With r2SCAN, we obtain for Pt3In8Ga intermetallic [Pm-3m, No. 221] a N(E_F) including spin-orbit coupling of 0.33 per eV per atom.
With r2SCAN, we obtain for Nb12Ga3Sn intermetallic [Pmmm, No. 47] a N(E_F) including spin-orbit coupling of 1.34 per eV per atom.
With r2SCAN, we obtain for TiTaCr intermetallic [Imma, No. 74] a N(E_F) including spin-orbit coupling of 1.21 per eV per atom and a cohesive energy including spin-orbit coupling of 5.04 eV atom⁻¹.
With r2SCAN, we obtain for Hf4TaIn3 intermetallic [I4/mmm, No. 139] a N(E_F) including spin-orbit coupling of 0.86 per eV per atom.